bare Si(111), with adatoms and rest atoms (2×2), Si atom (in Cl3Si; bonded to 3 Cl, and to Si of the surface) of reacted SiCl4 (split into Cl3Si (on Si) and Cl (on Si)), coverage 0.65 per nm²
functional: HSE06 ΔSCF on r2SCAN+rVV10 geometries
remark: its lab check passed, but had no case like this; the real surface's full reconstruction is left out; other products may be lower
core-level Si 2p3/2 binding energy (from the vacuum level of the adsorbate-free surface, calibrated to one measured line): 107.34 eV
core-level Si 2p3/2 binding-energy shift (relative to the substrate's own line): 3.23 eV

H/Si0.5Ge0.5(100)-(2×1) with two H per dimer, one on each atom, surface Si atom (bonded to Si and 2 Ge, and to Si of the adsorbate; level with the adsorbate-free surface's top heavy atom) beside the adsorbed product of the step Si-H* + SiH3(NiPr2) → Si-SiH3* + HNiPr2, adsorbed at a surface density of 0.82 × 10¹⁴ per cm²
functional: PBEsol ΔSCF on r2SCAN+rVV10 geometries
remark: its lab check passed, but had no case like this; one random arrangement of the alloy; the product may have lower forms
core-level Si 2p3/2 binding energy (from the vacuum level of the adsorbate-free surface, calibrated to one measured line): 104.10 eV
core-level Si 2p3/2 binding-energy shift (relative to the substrate's own line): 0.02 eV

bare β-Si3N4(10-10), surface Si atom (bonded to 3 N; 0.2 Å below the adsorbate-free surface's top heavy atom; Si-N 1.64 to 1.67 Å) beside reacted SiCl4 (split into Cl2Si (on N) and 2 × Cl (on Si)), coverage 0.76 per nm²
functional: r2SCAN ΔSCF on r2SCAN+rVV10 geometries
remark: its lab check passed, but had no case like this; other products may be lower
core-level Si 2p3/2 binding energy (from the vacuum level of the adsorbate-free surface, calibrated to one measured line): 108.44 eV
core-level Si 2p3/2 binding-energy shift (relative to the substrate's own line): 1.06 eV
initial-state part of the Si 2p3/2 shift (relative to the substrate's own line): 1.10 eV
final-state (screening) part of the Si 2p3/2 shift (relative to the substrate's own line): -0.04 eV